When a dangling bond of Si3≡C• type near the Al2O3/4H-SiC(0001) interface (1.0 Å into the 4H-SiC from interface 2, the C face, (000-1), of 4H-SiC against Al2O3, total charge +1, reaction: among the atoms of C-H + H in a bond of the channel, a step that breaks C-Si, C-H and Si-H and forms C-H, C-Si and O-Al) is calculated with r2SCAN (remark: one path at one site in one model; the same calculation in HSE06 missed its lab check), the reaction energy, ΔE is 0.47 eV. When a Si dangling bond (backed by two O and one Si) near the interface of SiO2 on Si(110) (1.4 Å into the amorphous SiO2 from interface 1, total charge 0, reaction: Si• + HF → Si-F + H) is calculated with HSE06 (remark: one path at one site in one model; the released atom ends up bonded, not free; not checked against measurements), the reaction energy, ΔE is -1.11 eV. When an O vacancy near the interface of amorphous SiO2 on amorphous InGaZnO4 (1.3 Å into the amorphous SiO2 from interface 2, total charge +1, reaction: among the atoms of Si-H-Si, a step that breaks In-O, Zn-O, Zn-O, O-Si and Si-H and forms In-O, Zn-O, Si-Si and O-H) is calculated with HSE06 (remark: one path at one site in one model; an end point may not be fully relaxed; the path dips below its end; the products have a lower arrangement; not checked against measurements), the reaction energy, ΔE is 2.80 eV. We ran r2SCAN on vacant N site near the junction of Si2N2O with the (001) surface of Si (0.4 Å into the amorphous Si2N2O from interface 1, total charge +1, reaction: among the atoms of the N vacancy + H2, a step that breaks Si-Si and H-H and forms Si-H, Si-H and Si-H) (remark: one path at one site in one model; the H2 is bound to the site; the start is hardly a minimum; not checked against measurements) and found that its reaction energy, ΔE is -1.89 eV. We ran HSE06 on an O vacancy near an interface of the HfO2/SiO2/Si(001) stack (0.3 Å into the Si from interface 1, the upper (001) face of Si against SiO2, total charge 0, reaction: Si-Si + HF → Si-F + H-Si) (remark: one path at one site in one model; not checked against measurements) and found that its reaction energy, ΔE is -0.40 eV. When a Ga dangling bond (backed by three N) near the interface of Si3N4 on the polar faces of Al0.25Ga0.75N (0.6 Å into the Al0.25Ga0.75N from interface 1, the metal face, (0001), of Al0.25Ga0.75N against Si3N4, total charge 0, reaction: among the atoms of Ga• + HF, a step that breaks Al-H and N-H and forms H-H) is calculated with r2SCAN (remark: one path at one site in one model; a carrier stays in the bands, so the reacting atoms have another charge; not checked against measurements), the reaction energy, ΔE is 0.88 eV. We ran r2SCAN+rVV10 on a regular Si-N bond near the interface of nitrided SiO2 on 4H-SiC(11-20) (0.8 Å into the 4H-SiC from interface 1, total charge 0, reaction: among the atoms of Si-N + HF, a step that breaks F-H and forms Si-F and N-H) (remark: one path at one site in one model; not checked against measurements) and found that its reaction energy, ΔE is 0.45 eV. When a regular Ga-O bond near the interface of amorphous Al2O3 on amorphous InGa3Zn2O8 (1.3 Å into the amorphous Al2O3 from interface 1, total charge 0, reaction: among the atoms of Ga-O + H2, a step that breaks H-H and forms O-H and Al-H) is calculated with HISS (remark: one path at one site in one model; not checked against measurements), the reaction energy, ΔE is 0.98 eV. When an ordinary bond between two As atoms in the near-interface region of Al2O3 on (001)-oriented, As-terminated In0.5Ga0.5As (1.2 Å into the In0.5Ga0.5As from interface 2, the lower As-terminated (001) face of In0.5Ga0.5As against Al2O3, total charge 0, reaction: As-As + H2 → As-H + H-As) is calculated with HISS (remark: one path at one site in one model; not checked against measurements), the reaction energy, ΔE is -0.22 eV. We ran r2SCAN+rVV10 on a regular Si-Si bond near the interface of SiO2 on relaxed Si0.25Ge0.75(001) (0.7 Å into the Si0.25Ge0.75 from interface 2, total charge 0, reaction: Si-Si + H2 → Si-H + H-Si) (remark: one path at one site in one model; not checked against measurements) and found that its reaction energy, ΔE is -0.39 eV. We ran HSE06 on an O vacancy near the interface of amorphous HfO2 on amorphous InGa3Zn2O8 (0.7 Å into the amorphous InGa3Zn2O8 from interface 1, total charge +2, reaction: H in the O vacancy + H on a nearby anion → the vacancy + H2) (remark: one path at one site in one model; the H2 is bound to the site; the end is hardly a minimum; the reactants have a lower arrangement; not checked against measurements) and found that its reaction energy, ΔE is 1.10 eV. When a regular Hf-O bond near the interface of orthorhombic Hf0.5Zr0.5O2(100) on amorphous SiO2 (0.2 Å into the orthorhombic Hf0.5Zr0.5O2 from interface 1, total charge 0, reaction: among the atoms of Hf-O + H2O, a step that breaks Hf-O, O-Si and O-H and forms O-H) is calculated with HISS (remark: one path at one site in one model; not checked against measurements), the reaction energy, ΔE is 0.29 eV. We ran RPBE on Si dangling bond back-bonded to one Ge, one O and one Si near the interface of HfO2/SiO2 on Si0.75Ge0.25(001) pseudomorphically strained to Si (0.6 Å into the Si0.75Ge0.25 from interface 1, the upper (001) face of Si0.75Ge0.25 against SiO2, total charge 0, reaction: among the atoms of Si-Cl + H2O, a step that breaks Si-Cl and O-H and forms Si-O, Hf-Cl and O-H) (remark: one path at one site in one model; not checked against measurements) and found that its reaction energy, ΔE is -2.06 eV. When an As dangling bond with two Ga and one Al back bonds near the interface between Al2O3 and As-terminated GaAs(001) (1.0 Å into the GaAs from interface 2, the lower As-terminated (001) face of GaAs against Al2O3, total charge +1, reaction: As-H + H on an anion → bare As + H2) is calculated with HISS (remark: one path at one site in one model; the bonds that change differ from those named; an end point may not be fully relaxed; the path dips below its start; the reactants have a lower arrangement; not checked against measurements), the reaction energy, ΔE is -1.76 eV. When an N dangling bond (backed by three Ga) near the interface of Al2O3 on GaN(0001) (1.1 Å into the GaN from interface 2, the N face, (000-1), of GaN against Al2O3, total charge +1, reaction: among the atoms of N-H + H on an anion, a step that breaks N-H and O-H and forms N-H, Al-O and O-H) is calculated with HISS (remark: one path at one site in one model; the reactants have a lower arrangement; not checked against measurements), the reaction energy, ΔE is -0.88 eV. We ran r2SCAN+rVV10 on an O vacancy near the interface of amorphous SiO2 on β-Ga2O3(-201) (1.0 Å into the β-Ga2O3 from interface 1, total charge 0, reaction: the O vacancy + H2 → 2 H on its cations) (remark: one path at one site in one model; a lower spin state wasn't relaxed; not checked against measurements) and found that its reaction energy, ΔE is -3.46 eV. When a regular Al-O bond near the interface of Al2O3 on Al0.25Ga0.75N(0001) (1.6 Å into the amorphous Al2O3 from interface 1, the Ga face, (0001), of Al0.25Ga0.75N against Al2O3, total charge 0, reaction: among the atoms of Al-O + HF, a step that breaks O-Al, Al-F, O-H and Al-F and forms O-H, O-Al, Al-F and Al-F) is calculated with HISS (remark: one path at one site in one model; not checked against measurements), the reaction energy, ΔE is 2.08 eV. When a regular Zn-O bond near the interface of amorphous Al2O3 on amorphous InGaZn4O7 (0.2 Å into the amorphous Al2O3 from interface 1, total charge 0, reaction: among the atoms of Zn-O + HF, a step that breaks Zn-O, O-H, O-Al, Al-O, Al-O, Al-O, Al-O and F-H and forms Ga-O, O-Al, O-Al, O-Al, Al-O, Al-F, Al-O, Al-O, Al-O, Al-F, Al-O and O-H) is calculated with r2SCAN (remark: one path at one site in one model; an end point may not be fully relaxed; the path dips below its start; the products have a lower arrangement; not checked against measurements), the reaction energy, ΔE is -0.50 eV. We ran HSE06 on a missing oxygen atom near the interface of o-Hf0.5Zr0.5O2(100) on a-Al2O3 (0.0 Å into the amorphous Al2O3 from interface 1, total charge 0, reaction: among the atoms of the O vacancy + H2, a step that breaks Al-H and Al-H and forms Zr-H and Hf-H) (remark: one path at one site in one model; the products have a lower arrangement; not checked against measurements) and found that its reaction energy, ΔE is 0.13 eV. When oxygen vacancy near the a-Al2O3/a-InGaZnO4 interface (1.4 Å into the amorphous Al2O3 from interface 2, total charge +2, reaction: H in the O vacancy + H on a nearby anion → the vacancy + H2) is calculated with r2SCAN (remark: one path at one site in one model; the start differs between HSE06 and r2SCAN; the end differs between HSE06 and r2SCAN; not checked against measurements), the reaction energy, ΔE is 0.45 eV. We ran RPBE on regular Ga–O bond near the interface between amorphous In3GaZn2O8 and amorphous Al2O3 on top of it (0.4 Å into the amorphous Al2O3 from interface 1, total charge 0, reaction: Ga-O + NH3 → Ga-NH2 + H-O) (remark: one path at one site in one model; the products have a lower arrangement; not checked against measurements) and found that its reaction energy, ΔE is 1.54 eV. We ran HISS on an O vacancy near the interface of amorphous HfO2 on one-layer WSe2 (2.0 Å into the amorphous HfO2 from interface 1, total charge 0, reaction: the O vacancy + H2 → 2 H on its cations) (remark: one path at one site in one model; the start was held apart, and is no minimum; the H2 is bound to the site; not checked against measurements) and found that its reaction energy, ΔE is -2.00 eV. We ran HISS on a Si dangling bond (backed by two Si and one O) near the interface of HfO2 on Si(001) (0.4 Å into the Si from interface 1, the upper (001) face of Si against HfO2, total charge 0, reaction: Si• + H2O → Si-OH + H) (remark: one path at one site in one model; the released atom ends up bonded, not free; an end point may not be fully relaxed; the path dips below its start; not checked against measurements) and found that its reaction energy, ΔE is -0.26 eV. When a Ga dangling bond (backed by three N) near the interface of SiO2 on the polar faces of GaN (0.7 Å into the GaN from interface 1, the Ga face, (0001), of GaN against SiO2, total charge 0, reaction: Ga-H + H2O → Ga-OH + H2) is calculated with RPBE (remark: one path at one site in one model; an end point may not be fully relaxed; the path dips below its end; not checked against measurements), the reaction energy, ΔE is 2.16 eV. When a dangling bond on an N atom bonded to two Si and one Ga, near Si3N4/polar-GaN interfaces (1.3 Å into the amorphous Si3N4 from interface 1, the Ga face, (0001), of GaN against Si3N4, total charge 0, reaction: N• + H2 → N-H + H) is calculated with HISS (remark: one path at one site in one model; the start was held apart, and is no minimum; the H2 is bound to the site; the released atom ends up bonded, not free; not checked against measurements), the reaction energy, ΔE is -0.68 eV. We ran HSE06 on regular Hf–O bond near the interface between amorphous In2O3 and amorphous HfO2 on top of it (2.0 Å into the amorphous HfO2 from interface 1, total charge 0, reaction: among the atoms of Hf-O + HF, a step that breaks O-H and forms O-H) (remark: one path at one site in one model; an end point may not be fully relaxed; not checked against measurements) and found that its reaction energy, ΔE is 0.49 eV. When a Ge dangling bond (backed by three Ge) near the interface of GeO2 on Ge(001) (1.5 Å into the Ge from interface 2, total charge 0, reaction: Ge• + HF → Ge-F + H) is calculated with r2SCAN (remark: one path at one site in one model; the released atom ends up bonded, not free; the reactants have a lower arrangement; not checked against measurements), the reaction energy, ΔE is 0.55 eV. When a Ge3≡Ge• dangling bond near the Al2O3/Ge(001) interface (0.7 Å into the Ge from interface 1, the upper (001) face of Ge against Al2O3, total charge 0, reaction: among the atoms of Ge• + HF, a step that breaks Ge-Ge and O-H and forms Ge-H and Ge-O) is calculated with LC-ωPBE (remark: one path at one site in one model; not checked against measurements), the reaction energy, ΔE is 1.65 eV. We ran HSE06 on a regular O atom near the interface of amorphous Al2O3 on β-Ga2O3(-201) (5.4 Å into the amorphous Al2O3 from interface 2, total charge +1, reaction: O-H → H on another O, sought towards the channel's middle) (remark: one path at one site in one model; the reactants have a lower arrangement; the products have a lower arrangement; not checked against measurements) and found that its reaction energy, ΔE is 0.40 eV. We ran RPBE on a Si dangling bond (backed by three Si) near the interface of Al2O3 on Si(001) (0.9 Å into the Si from interface 1, the upper (001) face of Si against Al2O3, total charge 0, reaction: Si• + HF → Si-F + H) (remark: one path at one site in one model; the start was held apart, and is no minimum; the released atom ends up bonded, not free; the path dips below its start; not checked against measurements) and found that its reaction energy, ΔE is 0.14 eV. We ran RPBE on a regular Zn-O bond near the interface of amorphous HfO2 on amorphous InGaZn4O7 (0.2 Å into the amorphous HfO2 from interface 1, total charge 0, reaction: among the atoms of Zn-O + H2O, a step that breaks O-Hf and O-H and forms Ga-O, Zn-O, Zn-O, O-Hf and O-H) (remark: one path at one site in one model; the products have a lower arrangement; not checked against measurements) and found that its reaction energy, ΔE is 0.49 eV. When oxygen vacancy near the a-Al2O3/a-SiO2 interface (6.1 Å into the amorphous SiO2 from interface 1, total charge 0, reaction: among the atoms of Si-Si + H2, a step that breaks H-H and forms Si-H and Si-H) is calculated with HISS (remark: one path at one site in one model; may include a change elsewhere in the stack; not checked against measurements), the reaction energy, ΔE is -3.25 eV.